Computed values

With ωB97M-V//ωB97X-D3(BJ), we obtain for gaseous BH2(PH3) (name: dihydrido(phosphine)boron) a B 2p weight in the hole orbital created by vertical ionization of 66 %, a H 1s weight in the hole orbital created by vertical ionization of 17 %, a P 3p weight in the hole orbital created by vertical ionization of 6 %, a vacated-MO fraction outside the free atoms' occupied AO shells (vertical ionization) of 10 % and a r_rms of the orbital vacated on vertical ionisation of 1.7 Å.
With ωB97M-V//ωB97X-D3(BJ), we obtain for the gas-phase abstraction Pt(MeCp)(CH3)3 + H → Pt(MeCp)(CH2)(CH3)2 + H2 (remark: this method missed its lab check on activation energies) a doublet TS enthalpy relative to isolated reactants (T = 298 K) of 26.9 kJ/mol.
Calculations on a Zn atom (neighbours O at 1.92, 1.95 and 2.01 Å; H at 1.79 Å; nearest metal Zn at 2.80 Å; 1.79 Å from the defect) at an O vacancy holding one H (charge +1; as H on metal; the missing O was bonded to 1 In, 1 Ga and 1 Zn; nearest metals Zn at 1.8 Å, In at 2.0 Å, Ga at 2.8 Å, Zn at 3.0 Å and Zn at 3.3 Å) in InGaZnO4 (amorphous, low density, 5.24 g/cm³) with LAK on r2SCAN geometries (remark: such values missed their lab check; a learned potential made the glass; the structure isn't a minimum in HSE06) yield a ⁶⁷Zn quadrupole coupling C_Q (eQV_zz/h) of 17.2 MHz and an EFG tensor asymmetry of 0.57.
Calculations on Al12 Re1 (Im-3, #204) (geometry optimized at the r²SCAN level) with LAK + Boltzmann transport with a constant mean free path (remark: the same calculation in r2SCAN missed its lab check) yield an apparent charge-carrier density from the modulus of the mean Hall constant at 295 K of 0.667 ×10²² cm⁻³ and a μH/λ at 295 K (mean free path λ in nm) of 3.92 cm²/(V s).
With rev-vdW-DF2, we obtain for the reaction C2H5* → CH3CH* + H* on Ru/Si-terminated CsCl-type RuSi(110) a C-H separation at the saddle point for the dissociating bond of 1.62 Å, a rigid-slab imaginary frequency at the first-order saddle point, given as a positive number of 763 cm⁻¹, a Bader charge on the adsorbate in the transition state (net) of -0.80 e and a ZPE correction to the forward barrier of -0.16 eV.
Calculations on Mo(CH3C(CH2)(CH3)N)((CH3)3CN)(N(CH3)2)2 adsorbed on Si-terminated hexagonal MoSi2(10-11) with rev-vdW-DF2 (remark: some starts fell apart, so it may be short-lived) yield a nearest surface Si distance from adsorbate Mo of 2.64 Å, a shortest Mo(adsorbate)–Mo(surface) bond length of 2.92 Å, a nearest surface Si distance from adsorbate C of 1.91 Å, a nearest surface Mo distance from adsorbate H of 2.00 Å, a nearest surface Si distance from adsorbate N of 1.79 Å and a nearest surface Mo distance from adsorbate N of 2.29 Å.
With r2SCAN-D4/SMD//B3LYP-D4, we obtain for H3O⁺-assisted hydrolysis of Si(OH)2F–OSiH3 (a cluster mimicking SiO2) at the Si–O bond in water (3 extra explicit H2O, [etchant] = 1 M, associative pathway) (remark: this method missed its lab check; the change with temperature is unreliable; probably too high, as the hydronium must stay beside the bond) a log10 of the Eyring rate constant per bond (s⁻¹) at 80 °C and 1 M etchant of -0.3 and a log10 of the Eyring rate constant per bond (s⁻¹) at 160 °C and 1 M etchant of 0.1.
Calculations on a substrate-free Hf0.5Zr0.5O2 film 5 cation layers thick, cut parallel to the (111) plane of the monoclinic P21/c crystal (Hf and Zr ordered in alternating planes, 4 × (O → NH) per face per 49 Å² surface cell) with PBEsol on r2SCAN+rVV10 geometries (remark: not checked against measurements) yield a surface energy (mean of both faces, relative to the crystal and free NH3 and H2O at 0 K) of 2.65 J/m^2, an energy with respect to the bulk monoclinic (P21/c) phase and isolated NH3 and H2O molecules at 0 K of 811.0 meV per cation and an energy of reaction of the bare film with NH3 to release H2O, per O replaced by NH (exothermic if negative) of 1.004 eV.
With harmonic transition-state theory on rev-vdW-DF2, we obtain for the loss of one Cl atom from adsorbed SiCl4 to the Mo(321) surface, leaving SiCl3* and Cl* (remark: this method missed its lab check on barriers; further bonds break past the saddle) a log10 of the rate constant of the forward reaction in s⁻¹ at 200 °C of 13.0, a log10 of the rate constant of the forward reaction in s⁻¹ at 300 °C of 13.0, a log10 of the rate constant of the forward reaction in s⁻¹ at 400 °C of 13.0, a common logarithm of the rate constant of the back reaction in s⁻¹ per site, at 300 °C and unit coverages of -7.3 and a log10 of the reactive uptake coefficient per gas-surface collision at T = 300 °C of 0.0.
Calculations on an O atom (neighbours Zn at 1.95 Å (which has 4 O), Zn at 1.97 Å (5 O), In at 2.11 Å (5 O), Zn at 2.13 Å (4 O); 2.52 Å from the defect) at interstitial H (charge 0; as unbonded H; nearest metals Zn at 2.3 Å, Ga at 2.5 Å, Zn at 2.7 Å, Ga at 2.7 Å and In at 2.7 Å) in amorphous In-Ga-Zn oxide (In:Ga:Zn = 1:2:1) with LAK on r2SCAN geometries (remark: a learned potential made the glass; this form is never the stable one in HSE06) yield a spin-up minus spin-down s-electron count in the atomic PAW sphere of 0.002 electrons and a l = 1 projected spin population in the atom's PAW augmentation sphere of 0.041 electrons.
With rev-vdW-DF2 on r2SCAN+rVV10 geometries, we obtain for one H2 molecule in Si4O5N2 (amorphous) (most favorable site in one cell, center to nearest glass atom 2.85 Å before insertion, shortest contact after insertion 2.72 Å for H–O) (remark: not checked against measurements; a learned potential made the glass) an incorporation energy relative to the isolated gas species (negative if bound) of -0.12 eV.
With r2SCAN ΔSCF on r2SCAN+rVV10 geometries, we obtain for an N atom (in C8H24N4Ta; bonded to 2 C and Ta, and to Ru of the surface; one of 3 alike) of the adsorbed product of the step Ta(NMe2)5 → Ta(NMe2)4* + NMe2* on uncovered (0001) face of ruthenium (at a coverage of 0.99/nm²) (remark: not checked against measurements; the product may have lower forms) a N 1s XPS chemical shift vs. the mean for inequivalent N atoms bonded to 2 C and Ta in gas-phase Ta[N(CH3)2]5 (adsorbate-free surface work function added) of 1.25 eV, an initial-state part of the N 1s shift (relative to N bonded to 2 C and Ta in gaseous Ta(NMe2)5, the mean over its unlike such atoms, after adding the adsorbate-free surface's work function) of 3.41 eV and a final-state (screening) part of the N 1s shift (relative to N bonded to 2 C and Ta in gaseous Ta(NMe2)5, the mean over its unlike such atoms, after adding the adsorbate-free surface's work function) of -2.16 eV.
With ωB97X-D3(BJ), we obtain for the vapor-phase conversion of AlH(CH3)2 and AlCl3 into AlH(CH3)Cl and Al(CH3)Cl2 by exchange of ligands an interatomic distance R(Al-Cl) of the newly created bond in the first product of 2.10 Å, a Mayer bond order between the newly bonded Al and Cl atoms in the first product of 1.16, a q_Hirshfeld(Al) in product 1 of 0.55 e, a new Al–C bond length in the second product of 1.93 Å, a Mayer bond index for the Al-C bond formed in the second product of 1.13 and a partial atomic charge of aluminum in the second product (Hirshfeld method) of 0.56 e.
With BEEF-vdW on rescaled rev-vdW-DF2 geometries, we obtain for O substituting for one Al atom at a depth of 2.1 Å in Al/Ni-terminated NiAl(110) (off-site relaxation of O) (remark: the same calculation in rev-vdW-DF2 missed its lab check on pure metals; metastable, as the impurity lies over 1 eV lower away from the site) an incorporation energy of O in place of Al (vs. gaseous H2O less H2 for O, crystalline Al for the removed atom) of 3.49 eV and an E_seg (vs. equivalent site 4.2 Å deep, negative when this site is preferred) of -0.12 eV.
Calculations on indium monophosphide (F-43m, #216) (uniaxial strain ⊥ (100), zero transverse strain) with DFT (r2SCAN) yield a true stress at 1.2% tensile strain of 1.17 GPa, a true stress at 3% tensile strain of 2.85 GPa, a true stress at 6% tensile strain of 5.50 GPa, a true stress at 9% tensile strain of 7.93 GPa, a true stress at 12% tensile strain of 10.1 GPa and a true stress at 15% tensile strain of 12.1 GPa.
With hybrid DFT (HSE06), we obtain for Cr_Cd in hexagonal cadmium monosulfide a r_min(Cr–S), charge state q = +2 of 2.23 Å, an off-center distance of the Cr dopant, charge state +2 of 0.01 Å, a r_min(Cr–S), charge state q = +1 of 2.32 Å, an off-center distance of the Cr dopant, charge state +1 of 0.09 Å, a r_min(Cr–S), charge state q = 0 of 2.42 Å and an off-center distance of the Cr dopant, charge state 0 of 0.01 Å.
Calculations on one Cl atom replacing one O atom in amorphous In-Zn oxide (In:Zn atomic ratio 1:3) (O site, originally CN = 4 with r(O–Zn) = 1.92, 2.15 Å and r(O–In) = 2.17, 2.43 Å, EC − EF = 0, w.r.t. ½Cl2 and ½O2) with hybrid DFT (HSE06) (remark: a learned potential made the glass; not checked against measurements; one site in one model) yield an E_f (q = +1) of 1.55 eV.
With r2SCAN on r2SCAN+rVV10 geometries, we obtain for free-standing TiO2 in the rutile structure (P42/mnm, (100) slab, thickness = 6 cation layers) (2×2 supercell, 3 × (NH substituted for O) per 54 Å² cell on each surface) (remark: not checked against measurements) a surface energy (mean of both faces, relative to the crystal and free NH3 and H2O at 0 K) of 1.91 J/m^2 and an energy of reaction of the bare film with NH3 to release H2O, per O replaced by NH (exothermic if negative) of 1.117 eV.
With DFT (r2SCAN), we obtain for interstitial H at the coincidence interface of Si-terminated NiSi2(111) with Si-terminated 3C-SiC(111) (one solute atom per 1.13 nm², matched at 9:13 surface cells, rotated by 13.9°, SiC strained by 2.9% and 2.9%) (remark: this method missed its lab check; an idealized interface, with no sites tried inside the SiC; the conductor would break within itself first; includes a transfer of charge that parted faces wouldn't have) a free-surface minus interface segregation energy per solute atom (Rice-Wang, negative = embrittling), with the solute on the SiC fracture surface of -1.90 eV and a change in work of separation per unit area, solute on the SiC fracture surface of -0.27 J/m^2.
With ωB97M-V//ωB97X-D3(BJ), we obtain for the gas-phase dissociation Au(OH)⁺ → Au + OH⁺ (remark: not checked against measurements) a dissociation energy D_0 of 5.55 eV.
With HSE06-D3//r2SCAN+rVV10, we obtain for Al(NMe2)3 adsorbed on fluorinated α-Al2O3(0001), with 15.3 bridging F per nm² (not dissociated, surface concentration 0.73E14 cm-2) (remark: not checked against measurements; counts from the monomer, though the vapour can be largely dimers) an E_ads (negative for stable adsorption) of -0.76 eV.
With RPBE//r2SCAN+rVV10, we obtain for the removal of one surface atom as AlO(g) on initially bare Al(111), after adsorbing 4.8 O per nm² (0.83 nm² cell) (remark: not checked against measurements; an upper bound) a removal energy at the easiest site found, with any ligands taken from the surface of 5.31 eV.
Calculations on the first intermediate in the aqueous cleavage of the Sc-N bond of Sc(OH)2(H2O)-NHSc(OH)2(H2O) (a cluster model of ScN) by H2O2 (keeping its O-O bond) (3 further explicit waters, etchant at 1 mol/L, a path on which the metal first binds the new group; at this point: with the bond whole and a new group other than water on the metal) with ωB97M-V/SMD//B3LYP-D4 yield a bond order (Wiberg) of the Sc–N linkage to the departing fragment of 0.48, an intrinsic atomic orbital (IAO) charge on the Sc center of 1.37 e and an IAO charge on the leaving N of -1.01 e.
Calculations on interstitial Mg in tetragonal BaTiO3 (P4mm) (with the pure elements as reservoirs) with r2SCAN with HSE06 band edges (remark: the perfect host is probably unstable at 0 K; a lower state may be missing; not checked against measurements) yield a formation energy with the Fermi level at midgap of -0.78 eV and an equilibrium charge state for a mid-gap Fermi level of 2 e.